Within HSE06, interstitial Ru in diamond cubic Si (Fd-3m) (charge 0, spin 1, about Td symmetry, nucleus: Si with 4 Si at 2.36 Å, 6.08 Å from the atom with the most spin, mean of 24 alike) (remark: the isotropic part lacks core polarization) is found to have an eigenvalue of A(²⁹Si) closest to zero of -0.49 MHz, a ²⁹Si principal hyperfine coupling constant (intermediate in magnitude) of -0.52 MHz and a ²⁹Si principal hyperfine coupling constant of largest magnitude of -1.30 MHz.